Calculated properties

## zinc-blende ZnTe, H substituting for Te (H_Te), +1 charge state, H relaxes to an interstitial-like position next to the vacated site
HSE06 hybrid DFT results
smallest eigenvalue of the on-site force-constant matrix of H: 1.3 eV/Å²
H self-force constant in the principal direction of intermediate stiffness: 1.9 eV/Å²
on-site IFC of H (stiffest axis): 4.5 eV/Å²